Simulation summary

formula & symmetry & case & measured & functional & remark & surface energy γ [J/m^2] \\
\hline
rhombohedral NbVC2 & #166 & (10-10)-oriented surface, 3.5 Å slab & - & BLYP & doubtful: it includes the strain energy of another functional's geometry & 2.1 \\
trigonal Mo2Nb & #164 & (0001)-oriented surface, 8.4 Å slab & - & SevenNet-0 (machine-learned potential) & - & 3.2 \\
Zintl phase InNa & - & (001)-oriented surface, 3.7 Å slab & - & DFT-LDA & doubtful: it includes the strain energy of another functional's geometry & 0.5 \\
rhombohedral AgAu & #166 & (11-20)-oriented surface, 5.7 Å slab & - & DFT (PBEsol) & - & 1.2 \\
lautite (CuAsS) & - & (100)-oriented surface, 11.3 Å slab & - & PET-MAD-S 1.6 (machine-learned potential) & - & 0.4 \\
Ag2SnTe3 & Imm2 & (100) surface, 9.1 Å film & - & DFT-LDA & doubtful: it includes the strain energy of another functional's geometry & 0.4 \\
AuPt & P4/mmm & (110) surface, 9.9 Å film & - & DFT (PBE) & doubtful: it includes the strain energy of another functional's geometry & 1.3 \\
Zr2BC & R-3m & (10-10) surface, 5.8 Å film & - & AM05 & - & 3.4 \\
YSc2InN4 & I-4m2 & (100) surface, 4.6 Å film & - & r2SCAN meta-GGA & - & 1.0 \\
ilmenite-type LiNbO3 & R-3 & (0001) surface, 4.6 Å film & - & DFT-LDA & - & 0.4 \\
NiAs-type PtBi & P63/mmc & (11-20) surface, 8.7 Å film & - & DFT-LDA & - & 0.9 \\
rock-salt ZrC & - & (001)-oriented surface, 18.8 Å slab & ZrC (Fm-3m): mean surface energy 0.9 J/m² & PET-OMat-S (machine-learned potential) & - & 1.6 \\
orthorhombic NbTiO4 & #65 & (010)-oriented surface, 13.4 Å slab & - & DFT-LDA & - & 0.8 \\
zinc-blende GaN & #216 & (110)-oriented surface, 11.1 Å slab & - & DFT (PBE) & doubtful: it includes the strain energy of another functional's geometry & 1.8 \\
orthorhombic PtTiSi2 & #31 & (100)-oriented surface, 3.5 Å slab & - & SevenNet-l3i5 (machine-learned potential) & - & 1.3 \\
orthorhombic TiZrHfN3 & #44 & (010)-oriented surface, 6.7 Å slab & - & DFT (PBE) & doubtful: it includes the strain energy of another functional's geometry & 1.4 \\
orthorhombic NiPdGe2 & #26 & (010)-oriented surface, 18.0 Å slab & - & optB88-vdW & doubtful: it includes the strain energy of another functional's geometry & 1.6 \\
orthorhombic PtTiSi & #62 & (010)-oriented surface, 3.8 Å slab & - & PW91 & doubtful: it includes the strain energy of another functional's geometry & 2.0 \\
delta′-Ti2N & - & (001)-oriented surface, 8.8 Å slab & - & PET-OMat-S (machine-learned potential) & - & 1.8 \\
trigonal In3NAs2 & #156 & (11-20)-oriented surface, 6.0 Å slab & - & r2SCAN+D3(BJ) & doubtful: it includes the strain energy of another functional's geometry & 0.6 \\
monoclinic SnZnO3 & #12 & (100)-oriented surface, 19.0 Å slab & - & PBE+D3(BJ) & doubtful: it includes the strain energy of another functional's geometry & 0.9 \\
monoclinic SnGeSiN4 & #11 & (010)-oriented surface, 6.2 Å slab & - & SevenNet-l3i5 (machine-learned potential) & - & 1.6 \\
monoclinic W6Ti & #12 & (110)-oriented surface, 8.6 Å slab & - & DFT (PBEsol) & - & 3.8 \\
hexagonal Ti2OS2 & #187 & (11-20)-oriented surface, 5.0 Å slab & - & DFT (PBE) & doubtful: it includes the strain energy of another functional's geometry & 0.8 \\
orthorhombic Nb2AsP & #44 & (010)-oriented surface, 5.1 Å slab & - & WC & doubtful: it includes the strain energy of another functional's geometry & 2.8 \\
monoclinic ZnMg3O4 & #12 & (010)-oriented surface, 4.5 Å slab & - & DFT (PBEsol) & - & 2.2 \\
tetragonal Cu2SrGe2 & #139 & (100)-oriented surface, 8.4 Å slab & - & DFT (PBE) & doubtful: it includes the strain energy of another functional's geometry & 0.9 \\
orthorhombic NiPtSi2 & #26 & (010)-oriented surface, 5.9 Å slab & - & DFT (PBE) & - & 1.9 \\
trigonal AlInN2 & #156 & (11-20)-oriented surface, 9.9 Å slab & - & MACE-MPA-0 (machine-learned potential) & - & 1.3 \\
orthorhombic PbPdSr4 & #31 & (100)-oriented surface, 8.0 Å slab & - & vdW-DF-cx & doubtful: it includes the strain energy of another functional's geometry & 0.7 \\
epsilon-FeSi & P213 & (001) surface, 8.8 Å film & - & DFT (PBEsol) & doubtful & 2.6 \\
hexagonal WC & #194 & (10-10)-oriented surface, 12.6 Å slab & WC (P-6m2): mean surface energy 2.8 J/m² & DFT-LDA & doubtful: it includes the strain energy of another functional's geometry & 2.9 \\